Computed values

With DFT-r2SCAN, we obtain for Yb$_2$Zn$_{17}$ (#166) an average Bader volume of Yb of 16.6 Å³ and an average Bader volume of Zn of 15.4 Å³.
Calculations on C$_{10}$H$_{17}$ON (#1) with r2SCAN+rVV10 yield an average Bader volume of C of 8.0 Å³, an average Bader volume of H of 6.5 Å³, an average Bader volume of O of 15.5 Å³ and an average Bader volume of N of 22.7 Å³.
Calculations on Y$_2$InS (#160) with r2SCAN+rVV10 yield an average Bader volume of Y of 17.7 Å³, an average Bader volume of In of 38.5 Å³ and an average Bader volume of S of 26.0 Å³.
With DFT-r2SCAN, we obtain for Ba$_2$TiVS$_6$ (#164) an average Bader volume of Ba of 26.2 Å³, an average Bader volume of Ti of 8.6 Å³, an average Bader volume of V of 8.6 Å³ and an average Bader volume of S of 26.2 Å³.
With DFT-r2SCAN, we obtain for CaMg$_2$Se$_3$ (#71) an average Bader volume of Ca of 13.1 Å³, an average Bader volume of Mg of 6.4 Å³ and an average Bader volume of Se of 36.2 Å³.
With DFT-r2SCAN, we obtain for Ta$_3$GeC (#63) an average Bader volume of Ta of 14.3 Å³, an average Bader volume of Ge of 18.4 Å³ and an average Bader volume of C of 11.3 Å³.
Calculations on Hf2ON2 (P1) with DFT-r2SCAN yield an average Bader volume of Hf of 10.7 Å³, an average Bader volume of O of 12.9 Å³ and an average Bader volume of N of 14.2 Å³.
Calculations on Ca$_2$LaYTe$_4$ (#10) with r2SCAN+rVV10 yield an average Bader volume of Ca of 14.6 Å³, an average Bader volume of La of 24.3 Å³, an average Bader volume of Y of 17.9 Å³ and an average Bader volume of Te of 44.9 Å³.
Calculations on YMnFeO$_5$ (#55) with r2SCAN+U yield an average Bader volume of Y of 12.1 Å³, an average Bader volume of Mn of 6.5 Å³, an average Bader volume of Fe of 8.6 Å³ and an average Bader volume of O of 12.3 Å³.
With r2SCAN+rVV10, we obtain for C$_9$H$_6$O$_8$Pb$_2$ (#2) an average Bader volume of Pb of 23.4 Å³, an average Bader volume of H of 3.7 Å³, an average Bader volume of C of 8.1 Å³ and an average Bader volume of O of 15.4 Å³.
With r2SCAN+rVV10, we obtain for Rb$_3$K$_3$PbBr$_8$ (#166) an average Bader volume of Rb of 29.2 Å³, an average Bader volume of K of 22.3 Å³, an average Bader volume of Pb of 25.5 Å³ and an average Bader volume of Br of 45.7 Å³.
Calculations on KCuSe$_3$ (#15) with r2SCAN+rVV10 yield an average Bader volume of K of 20.6 Å³, an average Bader volume of Cu of 13.4 Å³ and an average Bader volume of Se of 28.7 Å³.
With DFT-r2SCAN, we obtain for Sr$_2$CuSbS$_5$ (#36) an average Bader volume of Sr of 18.7 Å³, an average Bader volume of Cu of 15.0 Å³, an average Bader volume of Sb of 16.9 Å³ and an average Bader volume of S of 27.7 Å³.
With r2SCAN+rVV10, we obtain for Sr$_5$Sb$_3$Br (#193) an average Bader volume of Sr of 21.2 Å³, an average Bader volume of Sb of 54.0 Å³ and an average Bader volume of Br of 32.5 Å³.
With DFT-r2SCAN, we obtain for CoPd6Cu3 (P21/m) an average Bader volume of Co of 10.8 Å³, an average Bader volume of Pd of 15.5 Å³ and an average Bader volume of Cu of 11.2 Å³.
Calculations on SrGe2B2O8 (Pnma) with DFT-r2SCAN yield an average Bader volume of Sr of 17.2 Å³, an average Bader volume of Ge of 7.8 Å³, an average Bader volume of B of 1.2 Å³ and an average Bader volume of O of 14.8 Å³.